Calculated properties

crystal	space group	functional	remark	energy of mixing from TaRh and HfRh in the P21/m structure [meV/atom]
HfTaRh2 intermetallic	P-1, No. 2	DFT (PBEsol)	doubtful: the cell and its end members may not have kept one structure	38.13